With r2SCAN meta-GGA, we obtain for a (001)-oriented tetragonal ZnNiAs surface (No. 129) (11.0 Å thin film) an electronic DOS in a window of about ±0.2 eV centered on the Fermi energy of 0.587 states/eV per atom.

With GW (G₀W₀@r²SCAN), we obtain for Zn4As5P3 (P1) a median optical excitation energy of 5.070 eV.

Calculations on MnZrO3 (R3c) with r2SCAN meta-GGA yield a largest atomic spin magnetic moment of 4.465 μ_B.

Calculations on a Re-for-Pt substitution in tetragonal diplatinum silicide (substituted fraction x = 1/16) with HSE06 hybrid DFT yield an electronic DOS in a window of about ±0.4 eV centered on the Fermi energy of 0.162 states/eV per atom.

Calculations on RbSO2H (C2/m) with r2SCAN meta-GGA yield a lattice parameter a of 10.31 angstrom, a lattice parameter b of 5.942 angstrom and a c of 11.88 angstrom.

With SevenNet-0+D3(BJ) (machine-learned potential), we obtain for triclinic ordered YSe₁.₅S₀.₅ (No. 1) a GH of 18.68 GPa, a Hill-averaged Young's modulus of 50.93 GPa, a mixing enthalpy with respect to C2/m YS₂ and C2/m YSe₂ of 13.95 meV atom⁻¹, a VRH Poisson's ratio of 0.363, a polycrystalline longitudinal sound velocity of 4.201 km s⁻¹ and a shear sound speed (polycrystalline) of 1.949 km s⁻¹.

Calculations on orthorhombic ordered Li₂Ta₀.₅Nb₀.₅VS₄ (No. 44) with r2SCAN meta-GGA yield a mixing enthalpy with respect to P6̄m2 Li₂NbVS₄ and P6̄m2 Li₂TaVS₄ of -0.754 meV atom⁻¹.

With r2SCAN meta-GGA, we obtain for a (101̄0) slab of GaPdMg (film thickness ~8 Å, plane indexed on the ordered lattice) an electronic DOS in a window of about ±0.2 eV centered on the Fermi energy of 0.375 states/eV per atom.

Calculations on a neutral F vacancy defect in trigonal RhSrNaF₆ (No. 149) (27-atom supercell, referenced to the pure elements) with vdW-DF-C09 (remark: doubtful: it includes the strain energy of another functional's geometry) yield a formation energy E_f of 4.70 eV.

With r2SCAN meta-GGA, we obtain for rhombohedral BiSn₂Zn (No. 160) a formation energy per atom of 0.17 eV/atom.

Calculations on a N-for-O substitution (site 4 of 7) in orthorhombic Zn₃Mg₄O₇ (No. 44) (with 7.14% nitrogen) with LC-ωPBE yield a theoretical energy gap between occupied and unoccupied states of 7.184 eV, a total spin moment per cell of 1 μ_B and a largest atomic spin magnetic moment of 0.611 μ_B.

With DFT (PBEsol), we obtain for a (110)-oriented monoclinic CaLi₂I₄ surface (No. 12) (17.3 Å thin film) a valence band maximum below the vacuum level of 6.51 eV.